Within r2SCAN meta-GGA, MoTc2Si in P4_2/n is found to have a shear modulus G of 104 GPa and a Young's modulus E of 275 GPa.
Na2Pd5AlI2Cl2 in I4/mmm was studied in r2SCAN+rVV10 (remark: the magnetic order is undecided), where its magnetic moment equals 0.09 μB/atom.